At the rev-vdW-DF2 level, the saddle-point configuration for an inward S hop at the Sc-terminated ScSi(010) surface (axes c < a < b, 1.7 S atoms/nm², between its most stable site up to 2.15 Å deep and that 2.15 to 4.3 Å deep) (remark: a whole plane shifted sideways, so it may depend on the slab's size; the saddle leads to a state with a displaced host atom) shows a height h of S above the top atoms of the bare surface of -2.49 Å, a shortest d(S–Si) of 2.14 Å, a shortest d(S–Sc) of 2.41 Å and a Bader net atomic charge Q(S) of -1.50 e.

According to r2SCAN on r2SCAN+rVV10 geometries, a Se atom (in HSe; bonded to H, and to 2 Ta of the surface) of reacted H2Se (split into HSe (on Ta) and H (on N)) on structurally distorted (100)-oriented cubic TaN with a bare surface (0.65 nm⁻² coverage) (remark: the thin slab distorts; the surface is metastable, as it has a lower form; other products may be lower) has an initial-state Bader charge of Se (no core hole) of -0.41 e, a Bader charge of Se with the core hole (hole charge included) of -0.21 e and a screening electrons gained by the adsorbate with the core hole (Bader count, which overstates charge transfer) of 0.55.